crystal  space group  method  result
monoclinic YLuCl2Br4  C2, #5  r2SCAN+D3(BJ)  average distance d_avg from Y to the 6 nearest atoms 2.743 Å; average distance d_avg from Lu to the 6 nearest atoms 2.693 Å
monoclinic Y2Ga3ScN6  C2, #5  HSE06  average distance d_avg from Y to the 6 nearest atoms 2.342 Å; average distance d_avg from Ga to the 6 nearest atoms 2.214 Å